{"compound": "CaSrHf2O6", "space_group": "Amm2", "method": "DFT (PBE)", "density [g/cm³]": 6.755, "mean distance to the nearest neighbour [Å]": 2.122, "lattice constant a [Å]": 8.242, "lattice constant b [Å]": 5.811, "lattice constant c [Å]": 5.961, "mean distance from the Ca site to its 12 nearest neighbours [Å]": 2.927}